Formula & Space group & Case & measured & Theory & Result \\
\hline
Pb3GeSi14C2 & Pm, no. 6 & - & - & PET-MAD-S 1.6 (machine-learned potential) & average volume per atom 20.8 Å³ per atom \\
Mg3V2O8 & R-3m, no. 166 & - & - & MN12-SX & strong-absorption onset (α = 10 μm⁻¹) 5.376 eV; reflectance at 589 nm 11.04 %; n(589 nm) 1.996; imaginary part of the refractive index at 589 nm 0.000; n(193 nm) 2.117; imaginary part of the refractive index at 193 nm 1.021 \\
(10-10) Hf2As surface & P-62m, no. 189 & d_slab = 18.7 Å & - & r2SCAN+SOC & specific surface energy 1.43 J/m2 \\
shcherbinaite (V2O5) & - & - & optical gap = 2.2 eV (orthorhombic, single crystal, optical absorption edge) & HSE & calculated largest gap near EF 3.233 eV; calculated gap between the highest occupied and lowest unoccupied levels 3.233 eV \\